Calculated properties

Task: estimate the PBE+D3(BJ) result for Bi₂SbSe₃ in #156.
Answer: ΔEf -0.27 eV per atom

Q: What does MACE-MPA-0 (machine-learned potential) give for BiSnCuAu in #156?
A: The lowest q = 0 optical phonon frequency ν_opt (minus sign if imaginary) is 64.67 cm-1.

Q: What does MACE-MPA-0 (machine-learned potential) give for Pt4Ni4Ge3V5 in Pm?
A: The lowest q = 0 optical phonon frequency ν_opt (minus sign if imaginary) is 47.26 cm-1.

Q: What does SevenNet-l3i5 (machine-learned potential) give for TaPb₂AlO₆ in #38?
A: The bulk modulus is 171 GPa.

Q: What does rev-vdW-DF2 give for AuO₂F₆ in #2 (+1.5% biaxial strain parallel to (001))?
A: The ΔE vs. the undeformed cell is 0.000 meV atom⁻¹ and the mean in-plane normal stress in the tension-positive convention is 0.458 GPa.

Q: What does PBE give for PbZn5SeTe5 in P3m1?
A: The ΔEf is -0.42 eV per atom.

Task: estimate the PET-MAD-S 1.6 (machine-learned potential) result for ZnTi₄GeC₂ in #187 (+2% biaxial strain parallel to (101̄0)).
Answer: ΔE vs. the undeformed cell 8.920 meV atom⁻¹ and mean in-plane normal stress in the tension-positive convention 5.037 GPa

Task: estimate the PET-OMat-S (machine-learned potential) result for GaIn₃AsSb₃ in #25 (+0.8% axial strain in the [010] direction).
Answer: ΔE vs. the undeformed cell 0.383 meV atom⁻¹ and stress along the uniaxial loading direction (positive for tension) 0.467 GPa